Computed values

HfO2/SiO2 on Si(001) (model 2), Si atom (bonded to 1 F at 1.59 Å, 1 O at 1.63 Å and 2 Si at 2.32 to 2.33 Å; bonded to the added F; 0.6 Å into the Si from the Si/SiO2 interface at the channel's lower face) at a Si dangling bond (backed by two Si and one O) with added F (charge 0; at the Si/SiO2 interface at the channel's lower face) in a stack / HSE06 ΔSCF (remark: atoms' shifts narrowly missed their lab check; one small model of the interface; the frozen core made Si's shifts 12% too large in test molecules) / Si 2p BE shift (zero at the mean line inside defect-free Si): 1.77 eV
nitrided SiO2 on 4H-SiC(11-20), Si atom (bonded to 1 H at 1.79 Å and 3 C at 1.83 to 1.86 Å; bonded to the added H; 3.9 Å into the 4H-SiC from the interface) at interstitial H (charge +1; 3.3 Å into the 4H-SiC from the interface) in a stack / PBEsol ΔSCF on HSE06 geometries (remark: atoms' shifts narrowly missed their lab check; one small model of the interface; the frozen core made Si's shifts 12% too large in test molecules) / Si 2p BE shift (reference: mean peak position inside defect-free 4H-SiC): 1.05 eV / Si 2p core-level shift in the initial-state approximation, relative to the average for atoms inside the 4H-SiC in the absence of the defect: 1.09 eV / final-state term of ΔBE(Si 2p) vs. avg. BE inside defect-free 4H-SiC: -0.04 eV
Si(001)–SiO2 interface model 3, Si atom (bonded to 3 Si at 2.32 to 2.36 Å; 2.1 Å from the defect's centre; 4.6 Å into the Si from the interface) at a Si vacancy (charge -2; 3.4 Å into the Si from the interface) in a stack / r2SCAN ΔSCF on HSE06 geometries (remark: atoms' shifts narrowly missed their lab check; one small model of the interface; the frozen core made Si's shifts 12% too large in test molecules; not converged with the cell's size) / Si 2p BE shift (zero at the mean line inside defect-free Si): -1.32 eV
diamond cubic Si (Fd-3m), S(Si)-Ni(i) complex, charge +2, atom: Si with 3 Si at 2.35 to 2.36 Å and 1 S at 2.36 Å, 2.4 Å from the defect / PBEsol ΔSCF on r2SCAN geometries (remark: such values missed their lab check; one k-point can split like atoms by about 0.3 eV; the frozen core may make Si's shifts 10 to 20% too large; less sure, as charge may have moved towards the hole) / Si 2p binding energy shift with respect to the pristine bulk: 1.30 eV
a-SiO2/1L-MoS2 heterostructure, Si atom (bonded to 4 O at 1.58 to 1.80 Å; 2.7 Å from the defect's centre; 3.8 Å into the amorphous SiO2 from the interface) at an O vacancy (charge +2; 1.8 Å into the amorphous SiO2 from the interface) in a stack / PBEsol ΔSCF on HSE06+D3(BJ) geometries (remark: atoms' shifts narrowly missed their lab check; one small model of the interface; includes a wider rearrangement of the stack; the frozen core made Si's shifts 12% too large in test molecules) / Si 2p BE shift (reference: mean peak position inside the amorphous SiO2, defect absent): 2.03 eV / Si 2p binding energy shift due to initial-state effects, relative to the line averaged over the interior of the amorphous SiO2 before the defect is introduced: 2.32 eV / ΔBE(Si 2p), final-state component, w.r.t. avg. BE inside defect-free a-SiO2: -0.29 eV
HfO2/SiO2 on strained Si0.75Ge0.25(001) lattice-matched in plane to Si, Si atom (bonded to 1 Cl at 2.07 Å, 2 Si at 2.36 to 2.43 Å and 1 Ge at 2.41 Å; bonded to the added Cl; 0.5 Å into the Si0.75Ge0.25 from the Si0.75Ge0.25/SiO2 interface at the channel's upper face) at a Si dangling bond (backed by two Si and one Ge) with added Cl (charge 0; 0.5 Å into the amorphous SiO2 from the Si0.75Ge0.25/SiO2 interface at the channel's upper face) in a stack / HSE06 ΔSCF (remark: atoms' shifts narrowly missed their lab check; one small model of the interface; the alloy is an ordered stand-in; the frozen core made Si's shifts 12% too large in test molecules) / Si 2p core-level shift relative to the mean binding energy inside defect-free Si0.75Ge0.25: 0.97 eV
amorphous InGaZnO4 with an amorphous SiO2 overlayer (model #2), Si atom (bonded to 4 O at 1.59 to 1.68 Å; 2.3 Å from the defect's centre; 2.5 Å into the amorphous SiO2 from the interface) at interstitial H (charge +1; 2.8 Å into the amorphous SiO2 from the interface) in a stack / PBEsol ΔSCF on HSE06 geometries (remark: atoms' shifts narrowly missed their lab check; one small model of the interface; the frozen core made Si's shifts 12% too large in test molecules) / EB(Si 2p, with defect) − EB(Si 2p, same atom without defect): 1.42 eV / Si 2p chemical shift due to initial-state effects, relative to the same atom in the defect-free system: 1.33 eV / final-state contribution to the Si 2p core-level shift relative to the same atom without the defect: 0.09 eV
SiO2 on Si0.75Ge0.25(001) strained to Si, Si atom (bonded to 4 Si at 2.34 to 2.62 Å; 2.1 Å from the defect's centre; 3.4 Å into the Si0.75Ge0.25 from the interface) at a Ge vacancy (charge -1; spin moment 1 μB; 2.1 Å into the Si0.75Ge0.25 from the interface) in a stack / PBEsol ΔSCF on HSE06 geometries (remark: atoms' shifts narrowly missed their lab check; one small model of the interface; the alloy is an ordered stand-in; the mean of any spin-split line; the frozen core made Si's shifts 12% too large in test molecules) / Si 2p core-level shift relative to the mean binding energy inside defect-free Si0.75Ge0.25: -0.75 eV
Si4O5N2 on (001)-oriented Si, Si atom (bonded to 2 O at 1.64 to 1.65 Å and 2 Si at 2.28 to 2.32 Å; bonded to the added O; 1.2 Å into the Si from the interface) at interstitial O (charge 0; 0.5 Å into the Si from the interface) in a stack / r2SCAN ΔSCF on HSE06 geometries (remark: atoms' shifts narrowly missed their lab check; one small model of the interface; the frozen core made Si's shifts 12% too large in test molecules) / EB(Si 2p, with defect) − EB(Si 2p, same atom without defect): 0.71 eV
a-HfO2 on a-SiO2, Si atom (bonded to 4 O at 1.61 to 1.66 Å; 3.8 Å from the defect's centre; 0.8 Å into the amorphous SiO2 from the interface) at interstitial O (charge 0; 1.8 Å into the amorphous HfO2 from the interface) in a stack / HSE06 ΔSCF (remark: atoms' shifts narrowly missed their lab check; one small model of the interface; includes a wider rearrangement of the stack; atoms move off their sites; the frozen core made Si's shifts 12% too large in test molecules) / Si 2p BE shift (reference: mean peak position inside the amorphous SiO2, defect absent): 0.23 eV
Hf0.5Zr0.5O2/SiO2 on Si(001), Si atom (bonded to 4 O at 1.59 to 1.77 Å; 2.9 Å from the defect's centre; 1.5 Å into the amorphous SiO2 from the Si/SiO2 interface at the channel's lower face) at an O vacancy (charge +2; 2.3 Å into the amorphous SiO2 from the SiO2/Hf0.5Zr0.5O2 interface nearest the channel's lower face) in a stack / r2SCAN ΔSCF on HSE06 geometries (remark: atoms' shifts narrowly missed their lab check; one small model of the interface; includes a wider rearrangement of the stack; atoms move off their sites; the frozen core made Si's shifts 12% too large in test molecules) / EB(Si 2p, with defect) − EB(Si 2p, same atom without defect): 0.58 eV
4H-SiC (P63mc), Cl(C)-Si(C) complex, 4H polytype, charge +3, on the C site with 4 Si at 1.89 Å, atom: Si with 4 Si at 2.12 to 2.17 Å, part of the defect / r2SCAN ΔSCF (remark: such values missed their lab check; the frozen core may make Si's shifts 10 to 20% too large) / Si 2p binding energy minus its site-averaged value in the defect-free lattice: -1.80 eV / initial-state Si 2p binding-energy shift with respect to the Si site average in the pristine crystal: -1.51 eV / final-state contribution to the Si 2p core-level shift relative to the average over Si sites in the perfect crystal: -0.29 eV